{"formula": "CH2C(CH)O* → CH2C(C)O* + H* on Ru(10-11)", "xc": "harmonic transition-state theory on rev-vdW-DF2", "remark": "this method missed its lab check on barriers", "log10 of the forward rate constant in s⁻¹ (200 °C)": 10.2, "log10 of the forward rate constant in s⁻¹ (300 °C)": 10.7, "log10 of the forward rate constant in s⁻¹ (400 °C)": 11.2, "log10 of the backward rate constant in s⁻¹ (300 °C, per site at unit coverages)": 5.4}
{"formula": "CCCC(a) → CCC(a) + C(a) on the molybdenum (110) surface", "xc": "harmonic transition-state theory on RPBE//rev-vdW-DF2", "log10 of the forward rate constant in s⁻¹ (200 °C)": -1.4, "log10 of the forward rate constant in s⁻¹ (300 °C)": 1.1, "log10 of the forward rate constant in s⁻¹ (400 °C)": 2.9, "log10 of the backward rate constant in s⁻¹ (300 °C, per site at unit coverages)": 1.3}
{"formula": "aqueous process that converts NH2OH + Ga(OH)2(NHGa(OH)2(H2O))(H2O) to Ga(OH)2(ONH2)(H2O) + Ga(OH)2(NH2)(H2O)", "case": "pure water as a continuum only, non-dissociated solutes at 1 mol/L", "xc": "ωB97M-V/SMD//B3LYP-D4", "remark": "checked against only a few measurements", "Gibbs energy of reaction at 25 °C [kJ/mol]": -34.0, "electronic energy of reaction [kJ/mol]": -23.7}
{"formula": "one tantalum atom incorporated on the tungsten sublattice of tetragonal WSi2 at 1.2 Å below the silicon-terminated (112) face", "xc": "rev-vdW-DF2", "height of Ta above the clean surface's top atoms [Å]": -1.10, "displacement of Ta from the lattice site [Å]": 0.12, "distance from Ta to the nearest Si [Å]": 2.57, "Bader charge of Ta [e]": 0.79, "largest displacement of a host atom [Å]": 0.17}
{"formula": "orthorhombic ZrAl", "sg": "Cmcm", "case": "zirconium vacancy defect", "xc": "r2SCAN + transition-state theory with r2SCAN vibrations", "remark": "this method missed its lab check on diffusion in compounds; its lowest form is Al vacancy plus Al on Zr's site; uses lower magnetic states in which it wasn't relaxed", "log10 of the defect's own diffusion coefficient in cm²/s at 300 °C (along b)": -22.2}
{"formula": "an isolated pair of neutral Cd and Pt atoms", "case": "lowest electronic state found, relative to the separate atoms", "xc": "scalar-relativistic PBE0", "remark": "not checked against measurements; lacks spin-orbit coupling, which matters here", "interaction energy (1.1 Å apart) [eV]": 189.1, "interaction energy (1.2 Å apart) [eV]": 122.6, "interaction energy (1.3 Å apart) [eV]": 79.53, "interaction energy (1.4 Å apart) [eV]": 51.49, "interaction energy (1.5 Å apart) [eV]": 33.05, "interaction energy (1.6 Å apart) [eV]": 20.80}
{"formula": "ZnInGaO4", "sg": "R3m", "case": "Bi on Ga's site", "xc": "r2SCAN with HSE06 band edges", "remark": "spin-orbit coupling matters here, and is left out; the host's gap may be too narrow", "transition level above valence band (+2/+1) [eV]": 1.01, "transition level below conduction band (+2/+1) [eV]": 2.01, "transition level above valence band (+1/0) [eV]": 1.52, "transition level below conduction band (+1/0) [eV]": 1.51}
{"formula": "methyl-functionalized amorphous SiO2 (model of SiOCH) with 2.8 Si-CH3/nm² and 1.4 OH/nm²", "case": "benzenethiol adsorbed, simulation cell cross-section 1.45 nm²", "xc": "ωB97M-V//r2SCAN+rVV10", "remark": "not checked against measurements; one patch of a glass that a learned potential made; the slab may have a lower form", "molecular adsorption energy (negative if bound) [eV]": -0.88}